With AM05, we obtain for Ta5Al (C2/m) (pressure: 3 GPa) an electronic density of states near the Fermi level (within about 0.2 eV) of 0.814 states/eV per atom. With DFT (r2SCAN), we obtain for a 2D sheet of Bi2O2ClBr (strained -1% along both in-plane axes) a lowest optical phonon frequency at Γ (imaginary shown as negative) of 66.09 cm^-1. With rVV10, we obtain for C2H3AuClN (P21/m) a lowest optical phonon frequency at Γ (imaginary shown as negative) of 24.03 cm^-1. With hybrid DFT (HSE06), we obtain for InBr2I (P63/mmc) (remark: doubtful: two programs disagree under PBEsol) a volume per atom of 50.2 A^3/atom. Calculations on Sc2InTe (R-3m) with DFT (r2SCAN) yield an electronic density of states near the Fermi level (within about 0.2 eV) of 0.458 states/eV per atom, a mean carrier speed at the Fermi energy of 4.465 10⁵ m/s, a G_VRH of 29.49 GPa, a Young's modulus E in the Hill approximation of 76.59 GPa, a c11 of 95.39 GPa and a c12 of 34.08 GPa. Calculations on ZrMo5 (Cmmm) with DFT (r2SCAN) yield a density of 9.608 g/cm3, a ⟨d_NN⟩ of 2.743 Å, an a of 4.514 Å, a lattice constant b of 9.666 Å, a cell length c of 4.523 Å and a mean bond length between the Zr site and its 8 nearest neighbours of 2.804 Å. With rVV10, we obtain for Cu2RhF6 (R-3) a lowest optical phonon frequency at Γ (imaginary shown as negative) of -65.55 cm^-1. With PET-OMat-S (machine-learned potential), we obtain for RuPtP (F-43m) a formation energy from the elements of -0.49 eV per atom. Calculations on LaLuCu2Ni2 (P-3m1) with PET-OMat-S (machine-learned potential) yield a c44 of 22.00 GPa, a Poisson's ratio (Hill) of 0.403, a polycrystalline P-wave velocity of 3.515 km s⁻¹, an isotropic aggregate V_S of 1.416 km s⁻¹ and a Debye temperature from elastic constants of 181.1 K. In experiments on MgGa2 (phase not stated), the formation enthalpy is -27.72 kJ/mol (derived from measured fusion and liquid mixing enthalpies, fusion and mixing calorimetry). With OFR2, we obtain for MgGa2 (I4/mmm) a formation energy from the elements of -0.03 eV per atom. With B3PW91, we obtain for YScCu2O4 (P-3m1) ((0001) plane strained biaxially by -1.2%) a calculated lowest direct band-gap energy E_dir of 4.230 eV. Calculations on ZrCoNiCu (Pmmm) with DFT (r2SCAN) yield an electronic density of states near the Fermi level (within about 0.2 eV) of 0.250 states/eV per atom, a mean carrier speed at the Fermi energy of 2.995 10⁵ m/s, a G_VRH of 82.17 GPa, a Young's modulus E in the Hill approximation of 213.6 GPa, a Poisson's ratio (Hill) of 0.299 and a polycrystalline P-wave velocity of 5.757 km s⁻¹. With r2SCAN+SOC, we obtain for Rb2AgHoF6 (I4/m) a largest local spin magnetic moment μ_spin of 3.810 Bohr magnetons and a largest single-atom μ_orb (magnitude) of 0.954 Bohr magnetons. Calculations on W3ReO12 (I4mm) with SCAN yield an electronic density of states near the Fermi level (within about 0.4 eV) of 0.150 states/eV per atom. With hybrid DFT (HSE06), we obtain for V2Sn (I4/mmm) ((001) plane strained biaxially by +4.5%) a calculated bandgap of 0.00 eV. With DFT (PBEsol), we obtain for RbCrS2 (C2/c) (at the lattice parameters of RbCrSe2) a magnetic moment per atom of 0.00 Bohr magnetons per atom. Calculations on In4AlN3Sb2 (Imm2) with MACE-MPA-0 (machine-learned potential) yield a lowest optical phonon frequency at Γ (imaginary shown as negative) of 14.48 cm^-1. Calculations on CdZnSnO4 (Pmma) with MACE-MPA-0 (machine-learned potential) yield a bulk elastic modulus of 128 GPa. With MACE-MPA-0 (machine-learned potential), we obtain for La3Li2Sn2 (Immm) a formation energy from the elements of -0.49 eV per atom. Calculations on Zr2Sn2FeCo (P4212) with PET-OMat-S (machine-learned potential) yield a formation energy from the elements of -0.37 eV per atom. In experiments on unstrained CdO (Fm-3m), the optical gap is 2.1 eV (mostly optical gaps, may exceed electronic gap). Calculations on rock-salt CdO (+1.6% (001) biaxial strain, out-of-plane dimension fixed) with DFT (PBEsol) yield a calculated bandgap of 0.00 eV. Calculations on Mg3Y3Hg3TlIn2 (Imm2) with DFT (r2SCAN) yield an a of 5.123 Å, a lattice constant b of 15.32 Å, a cell length c of 7.256 Å, a density of 8.022 g/cm3, a ⟨d_NN⟩ of 3.106 Å and a shortest Mg–X distance (X in the first shell) of 3.084 Å. Calculations on Mg3ZnO4 (Cmmm) with hybrid DFT (HSE06) yield a density of 4.468 g/cm3, a ⟨d_NN⟩ of 2.099 Å, an a of 5.965 Å, a lattice constant b of 8.439 Å, a cell length c of 2.987 Å and a mean bond length between the Zn site and its 6 nearest neighbours of 2.131 Å. With HLE17, we obtain for LaAuCu2 (Amm2) an electronic density of states near the Fermi level (within about 0.2 eV) of 0.742 states/eV per atom. With DFT (PBEsol), we obtain for AgCu2VSe4 (P-42m) a lowest optical phonon frequency at Γ (imaginary shown as negative) of 58.80 cm^-1. With CHGNet 0.3.0 (machine-learned potential), we obtain for ZrGe (Pnma) ((001) plane strained biaxially by -1.5%) a strain energy per atom of 3.741 meV per atom and a mean in-plane stress (negative in compression) of -2.302 GPa. With SevenNet-l3i5 (machine-learned potential), we obtain for ScPt6Bi (P4/mmm) a c44 of 57.74 GPa, a Poisson's ratio (Hill) of 0.387, a polycrystalline P-wave velocity of 3.749 km s⁻¹, an isotropic aggregate V_S of 1.610 km s⁻¹ and a Debye temperature from elastic constants of 209.9 K. Calculations on Sr3CuTiO6 (C2/c) with hybrid DFT (HSE06) yield a calculated bandgap of 3.27 eV. Calculations on ZrCrIr6 (P4/mmm) (at the lattice parameters of VCrIr6) with hybrid DFT (HSE06) yield a calculated bandgap of 0.00 eV. With r2SCAN+D3(BJ), we obtain for C8H20Cu2I2N4S4 (P-1) (pressure: 1 GPa) (remark: doubtful: the cell may not be fully relaxed) an electron effective mass m* of 8.28 m₀. With DFT (r2SCAN), we obtain for Nb2RuPt3Si4 (P-4m2) (pressure: 15 GPa) an electronic density of states near the Fermi level (within about 0.2 eV) of 0.442 states/eV per atom. Calculations on InAlPAs (P3m1) with hybrid DFT (HSE06) yield a calculated bandgap of 1.60 eV.